The (100) surface plane of orthorhombic Li3ClI2 [#44] (6.4-Å-thick slab) was studied in HSE06 hybrid DFT, where its γ_surf equals 0.14 J/m^2.

The (0001) surface plane of rhombohedral Mg4PdZn2 [#166] (7.2-Å-thick slab) was studied in BEEF-vdW (remark: doubtful: it includes the strain energy of another functional's geometry), where its γ_surf equals 0.77 J/m^2.